Simulation summary

crystal, space group, system, functional, density of states within about 0.4 eV of the Fermi energy [states/eV per atom]
V6Ge2P, #157, "neutral v(V) (13-fold site), calculated in a cell of 27 atoms", LDA, 0.928
Ga6Cu4Y, #187, "Si(Ga) (12-fold site), 16.7% Si substitution", PBEsol, 0.302
Mg2Ag3In, Cmmm, -, LDA, 0.229
Mn2FeCoN4, I-4, -, r2SCAN, 0.711